DFT results

Within RPBE on rescaled r2SCAN geometries, a free-standing 0.57 nm thick (110) film of CuAl2 [I4/mcm] (5 atomic layers, both faces Al-terminated and cut 1.35 Å above the next Al layer, with 4.9 H atoms/nm² adsorbed in an ordered layer on the top face) (remark: not checked against measurements) is found to have a surface binding energy per adsorbed H atom with respect to ½ H$_2$ (negative if favourable, not ZPE-corrected) of -0.16 eV.